DFT results

formula  system  functional  remark  result
acetic acid-induced Si–O scission in SiF₃-OSiH₃ (a cluster mimicking SiO₂) in aqueous medium  3 added explicit waters, c(etchant) = 1 mol/L, along the associative path  ωB97M-V/SMD//B3LYP-D4  this method missed its lab check  electronic energy of the third intermediate relative to the separated reactants (adduct) -33.3 kJ/mol; electronic energy of the fourth transition state relative to the separated reactants (Si-O breaks) -11.6 kJ/mol; electronic energy of the product complex relative to the separated reactants -33.0 kJ/mol
cleavage of the Si–O bond in the Ga silicate model cluster SiF₃-OGa(OH)₂(H₂O) by aqueous HF  3 added explicit waters, c(etchant) = 1 mol/L, along the associative path  ωB97M-V/SMD//B3LYP-D4  this method missed its lab check; includes the metal's uptake of water; the metal may hold too few waters; forms with a further bridge, which can be much lower, were left out  electronic energy of the third intermediate relative to the separated reactants (adduct) -115.1 kJ/mol; electronic energy of the fourth transition state relative to the separated reactants (H transfer) -108.6 kJ/mol; electronic energy of the fourth intermediate relative to the separated reactants (adduct) -111.1 kJ/mol; electronic energy of the fifth transition state relative to the separated reactants (Si-O breaks) -82.0 kJ/mol; electronic energy of the product complex relative to the separated reactants -95.4 kJ/mol